Simulation summary

[MACE-MPA-0 (machine-learned potential)] ScAuS2 (No. 166): formation energy = -1.22 eV/atom
[hybrid DFT (HSE06)] Mo2WSe2Te4 (No. 187), biaxially strained by -1.5% in the (0001) plane: calculated band gap = 1.10 eV
[AK13] GaAlSrPo4 (No. 23): electron effective mass = 0.28 m_e
[hybrid DFT (HSE06)] Hg2Ge2Bi3As (No. 5): volume = 31.8 Å³/atom
[MACE-MPA-0 (machine-learned potential)] CdZnSr4P2As2 (No. 6) (remark: doubtful: the cell and its end members may not have kept one structure): energy of mixing from Sr2ZnPAs and Sr2CdPAs in the P21/m structure = 5.649 meV/atom
[DFT (r2SCAN)] RuCo3Al4 (P4/mmm): density of states within about 0.2 eV of the Fermi level = 0.309 states/eV per atom
[PET-OMat-S (machine-learned potential)] Cd2Pb2SeTe3 (P3m1): volume = 40.1 Å³/atom
[PET-MAD-S 1.6+D3(BJ) (machine-learned potential)] GaAcF6 (No. 166): elastic constant C44 = 42.02 GPa, Poisson's ratio (Hill average) = 0.286, longitudinal speed of sound in a polycrystal = 5.182 km/s, transverse speed of sound in a polycrystal = 2.837 km/s, elastic Debye temperature = 405.6 K